Simulation summary

crystal	case	theory	remark	+1/0 CTL referenced to the 4H-SiC VBM [eV]	0/-1 CTL referenced to the 4H-SiC VBM [eV]
La-on-Si substitutional center near the interface of SiO2 with the polar basal planes of 4H-SiC	in 4H-SiC, 0.9 Å from C-face SiO2/4H-SiC(000-1) interface 2, site coordinated by 4 C	r2SCAN	one site in one model; includes a wider rearrangement of the stack	0.55	1.56